Crystal	Symmetry	Case	Method	Magnetic moment [μB/atom]
Y2Co4Si3P	P4mm	spins ferromagnetic	SOGGA	0.06
cubic FePd$_7$	Fm$\bar{3}$m	+2.25% biaxial strain in (110), no Poisson relaxation	LDA	0.63